DFT results

* I₆Pb₅Se₂ (C2/m): SCAN average electron effective mass 0.46 m0
* MgCdZnHgTe4 (Pmm2): r2SCAN meta-GGA average electron effective mass 0.10 m0
* C₄H₅N₃O₂ (P1), at 4 GPa: rVV10 (remark: doubtful: it relaxed to a cell whose proportions differ from the given one's by over 8%) average electron effective mass 2.37 m0
* AuBa₂FO₂ (R3̄m): r2SCAN meta-GGA average electron effective mass 0.73 m0
* C₈H₁₂P₄ (P1̄), at 1.5 GPa: rVV10 (remark: doubtful) average electron effective mass 1.45 m0
* As₂CdCoMgO₈ (P1): DFT (PBEsol) (remark: doubtful) average electron effective mass 7.35 m0
* SnGeSi6 (I-4): r2SCAN-L average electron effective mass 0.29 m0
* M-niobium(V) oxide, +1% uniaxial strain along [110]: r2SCAN+SOC average electron effective mass 0.55 m0; vs lab value: Nb2O5 (α): electron mass 4 m_e (oxygen-deficient, n-type, Seebeck effect)
* Be₄Hg₃S₆Se (R3m): DFT (PBEsol) average electron effective mass 0.15 m0
* ordered TiGe₀.₅Si₀.₅O₄ (I4̄), on the lattice of Hf2GeSiO8: r2SCAN meta-GGA (remark: doubtful) average electron effective mass 2.95 m0
* BaO₆PbZr₂ (Amm2): SCAN (remark: doubtful) average electron effective mass 0.68 m0
* Rb2AgTlF6 (C2/m), +2% uniaxial strain along [100]: DFT (PBEsol) average electron effective mass 0.51 m0